{"compound": "HfTiO4", "space_group": "Cmmm", "system": "(010) surface, ending in O over HfTiO2", "method": "r²SCAN", "outward relaxation of surface O atoms relative to the slab center [Å]": 0.03}
{"compound": "Nd3CuSnS7", "space_group": "P63", "system": "(10-10) surface, ending in half a plane of Cu over S", "method": "r²SCAN", "outward relaxation of surface Cu atoms relative to the slab center [Å]": -0.85}
{"compound": "RuSbS", "space_group": "P21/c", "system": "(001) surface, ending in Sb over S", "method": "r²SCAN", "outward relaxation of surface Sb atoms relative to the slab center [Å]": -0.11}
{"compound": "Th6Mg23", "space_group": "Fm-3m", "system": "(110) surface, ending in half a plane of Mg over 2 Mg", "method": "r²SCAN", "outward relaxation of surface Mg atoms relative to the slab center [Å]": -0.17}
{"compound": "Ta2PtSe7 (tantalum platinum selenide)", "space_group": "No. 12", "system": "(401) facet, terminated by half a layer of Se over half a layer of Se, Se, half a layer of Se, half a layer of Se and Ta4Pt2", "method": "r2SCAN+rVV10", "outward relaxation of surface Se atoms relative to the slab center [Å]": -0.17}
{"compound": "PrSiP3", "space_group": "No. 33", "system": "(100) facet, terminated by 2 P over Si", "method": "r²SCAN", "outward relaxation of surface P atoms relative to the slab center [Å]": -0.29}
{"compound": "intermetallic LaIn2", "space_group": "No. 74", "system": "(101) facet, terminated by 2 In over La", "method": "r²SCAN", "outward relaxation of surface In atoms relative to the slab center [Å]": 0.00}
{"compound": "ordered In0.75Ga0.25P", "space_group": "No. 215", "system": "(210) facet, terminated by half a layer of InGa over P", "method": "r²SCAN", "outward relaxation of surface In atoms relative to the slab center [Å]": -0.66, "outward relaxation of surface Ga atoms relative to the slab center [Å]": -0.92}
{"compound": "MgTe (magnesium telluride)", "space_group": "No. 136", "system": "(001) facet, terminated by MgTe over MgTe", "method": "r2SCAN+rVV10", "outward relaxation of surface Mg atoms relative to the slab center [Å]": -0.41, "outward relaxation of surface Te atoms relative to the slab center [Å]": 0.18}
{"compound": "BaMgMnF7 (barium magnesium manganese fluoride)", "space_group": "No. 14", "system": "(10-3) facet, terminated by half a layer of BaMgMnF7 over BaMgMnF7 and BaMgMnF7", "method": "r2SCAN+U", "outward relaxation of surface Ba atoms relative to the slab center [Å]": -0.21, "outward relaxation of surface Mn atoms relative to the slab center [Å]": -0.48, "outward relaxation of surface Mg atoms relative to the slab center [Å]": -0.61}
{"compound": "ScCoGe", "space_group": "Pnma", "system": "(101) surface, ending in ScGe over Sc", "method": "r²SCAN", "outward relaxation of surface Sc atoms relative to the slab center [Å]": -0.10, "outward relaxation of surface Ge atoms relative to the slab center [Å]": -0.03}
{"compound": "LaAuOSe", "space_group": "No. 67", "system": "(111) facet, terminated by half a layer of Au over Se", "method": "r²SCAN", "outward relaxation of surface Au atoms relative to the slab center [Å]": 0.21}
{"compound": "Sc3ZrO6 (scandium zirconium oxide)", "space_group": "No. 11", "system": "(001) facet, terminated by O over ScO", "method": "r²SCAN", "outward relaxation of surface O atoms relative to the slab center [Å]": -0.07}
{"compound": "HoAu4", "space_group": "I4/m", "system": "(121) surface, ending in HoAu4 over HoAu4", "method": "r²SCAN", "outward relaxation of surface Au atoms relative to the slab center [Å]": 0.07, "outward relaxation of surface Ho atoms relative to the slab center [Å]": -0.02}
{"compound": "RbCrI3 (rubidium chromium iodide)", "space_group": "No. 15", "system": "(100) facet, terminated by I over Rb", "method": "r2SCAN+U+rVV10", "outward relaxation of surface I atoms relative to the slab center [Å]": 0.04}
{"compound": "Sc3Co2Si3 (scandium cobalt silicide)", "space_group": "No. 63", "system": "(100) facet, terminated by Sc3Co2Si3 over Sc3Co2Si3", "method": "r²SCAN", "outward relaxation of surface Sc atoms relative to the slab center [Å]": -0.06, "outward relaxation of surface Co atoms relative to the slab center [Å]": -0.10}
{"compound": "AgVOF4", "space_group": "No. 14", "system": "(100) facet, terminated by F (out of VF) over 2 F, V (out of VF) and AgO", "method": "r²SCAN", "outward relaxation of surface F atoms relative to the slab center [Å]": -0.10}
{"compound": "wurtzite BeTe", "space_group": "No. 186", "system": "(11-20) facet, terminated by BeTe over BeTe", "method": "r²SCAN", "outward relaxation of surface Be atoms relative to the slab center [Å]": -0.48, "outward relaxation of surface Te atoms relative to the slab center [Å]": 0.12}
{"compound": "alpha-CuNb2O6", "system": "(011) facet, terminated by O over O, Nb, O, NbO, 2 O, O and Nb", "method": "r²SCAN", "outward relaxation of surface O atoms relative to the slab center [Å]": 0.16}
{"compound": "AgF (silver fluoride)", "space_group": "No. 194", "system": "(10-10) facet, terminated by half a layer of F over Ag", "method": "r²SCAN", "outward relaxation of surface F atoms relative to the slab center [Å]": -0.38}
{"compound": "wittichenite BiCu3S3", "system": "(011) facet, terminated by S over Cu and S", "method": "r²SCAN", "outward relaxation of surface S atoms relative to the slab center [Å]": 0.16}
{"compound": "CuC2S2O6F6", "space_group": "No. 2", "system": "(001) facet, terminated by 2 F over F", "method": "r2SCAN+rVV10", "outward relaxation of surface F atoms relative to the slab center [Å]": 0.02}
{"compound": "Sr2FeUO6 (strontium iron uranium oxide)", "space_group": "No. 14", "system": "(10-1) facet, terminated by O over O", "method": "r2SCAN+U", "outward relaxation of surface O atoms relative to the slab center [Å]": -0.32}
{"compound": "filled Re3B-type V3PN", "system": "(100) facet, terminated by V3PN over V3PN", "method": "r²SCAN", "outward relaxation of surface V atoms relative to the slab center [Å]": -0.21, "outward relaxation of surface P atoms relative to the slab center [Å]": 0.22, "outward relaxation of surface N atoms relative to the slab center [Å]": -0.09}